DFT results

- Zn4BeS5 (space group I-4m2): the RPA on the bulk modulus (on r2SCAN's orbitals) bulk modulus in the random-phase approximation 83.9 GPa
- YMoO3 (space group Pnma): G₀W₀@HSE06 minimum direct quasiparticle gap within a single spin channel (G_0W_0, HSE06 starting point) 3.21 eV, energy separation between spin-up and spin-down conduction band minima from one-shot GW on HSE06 0.00 eV, HSE06+G0W0 band gap 3.21 eV, splitting between majority- and minority-spin valence band edges in HSE06-based G0W0 0.00 eV
- CuNb2O6 (space group Pbcn): r2SCAN+U magnetic moment 0.00 μB/atom
- Rb4H4Te2O10·10H2O (space group P-1): r2SCAN+rVV10 magnetic moment 0.00 μB/atom
- Mg3P2 (magnesium phosphide) (space group Ia-3): r²SCAN D_calc 2.07 g cm⁻³, energy relative to competing phases -212 meV atom⁻¹, cohesion energy 3.20 eV per atom; vs experiment: density 2.06 g/cm³ (anti-Mn2O3 type, 298 K)
- SrMg5Sn2 (space group Immm), (130) slab: r²SCAN γ_surf 0.67 J m-2
- rock-salt ThN (space group Fm-3m), (311) surface: r²SCAN γ_surf 1.54 J m-2
- NbSe4 (space group P4/mcc): r2SCAN+DMFT at 600 K with a fixed double counting share of the density of states projected onto magnetic ions at the poorer gap edge in dynamical mean-field theory (0 if there is no gap or a wide band sets it) 0.00 %